Computed values

At the PBE+D3(BJ) level, HgFI [P-4m2] shows a volume of 26.7 Å³ per atom. At the PBE level, orthorhombic VReIrPt intermetallic [Pmm2] (biaxially strained by -1.5% in the (001) plane) shows a density of states within about 0.2 eV of the Fermi level of 0.571 states/eV per atom, a mean Fermi velocity of 4.348 10⁵ m/s, an energy relative to the unstrained cell of 14.04 meV/atom and a mean in-plane stress, positive in tension of -10.48 GPa. At the PBEsol level, rhombohedral ordered MnS0.5Te0.5 [R-3m] (remark: doubtful) shows a formation energy of -0.24 eV per atom. According to PBE, tetragonal Pb2ZrTiO6 (lead zirconium titanium oxide) [P4mm] (uniaxial [110] strain of +2.25%) has a volume of 14.3 Å³ per atom. According to MACE-MPA-0 (machine-learned potential), rhombohedral ordered Mg0.4Zn0.6O [R3m] (at 3 GPa) has a volume of 12.1 Å³ per atom. At the r²SCAN level, InGaNAs [P3m1] shows a volume of 19.1 Å³ per atom. According to PBE, EuZnAlP2 [P21/m] (+0.75% uniaxial strain along [010]) has a longest distance from Zn to its first shell of neighbours of 2.551 Å and a mean transverse strain of -0.225 %. According to PBE, orthorhombic HfTaNi intermetallic [Amm2] has a formation energy of -0.21 eV per atom.